At the r2SCAN+rVV10 level, the (10-1) surface of Pt4CuAg3 in P2/m shows a specific surface energy of 1.77 J m⁻².
According to r²SCAN, the (100) surface plane of CuLi₂S₄Sb in I-42m has a specific surface energy of 0.47 J m⁻².
At the r2SCAN+rVV10 level, the (001) surface plane of As₂Mo₂Ta₄W in I4/mmm shows a specific surface energy of 0.63 J m⁻².
According to r²SCAN, the (40-1) surface plane of C₄Hf₃TiW in Cm has a specific surface energy of 1.93 J m⁻².
At the r²SCAN level, the (211) surface of HfMnRh2 in Fm-3m shows a specific surface energy of 2.26 J m⁻².
At the r²SCAN level, the (01-12) surface plane of AlFe₂Rh₃ in P-3m1 shows a specific surface energy of 2.06 J m⁻².
At the r²SCAN level, the (101) surface of TiFe2Co2Ni in P4/nmm shows a specific surface energy of 2.48 J m⁻².
At the r²SCAN level, the (010) surface plane of Ga₃N₃OZn in P1 shows a specific surface energy of 1.43 J m⁻².
At the r²SCAN level, the (010) surface plane of CsCuHfS₃ in Cmcm shows a specific surface energy of 0.29 J m⁻².
At the r²SCAN level, the (01-12) surface plane of Al₂C₂Sr in P-3m1 shows a specific surface energy of 1.25 J m⁻².
At the r2SCAN+rVV10 level, the (113) surface plane of AlLiS₂ in P-4m2 shows a specific surface energy of 0.81 J m⁻².
According to r²SCAN, the (221) surface plane of B2 AuZn has a specific surface energy of 0.94 J m⁻².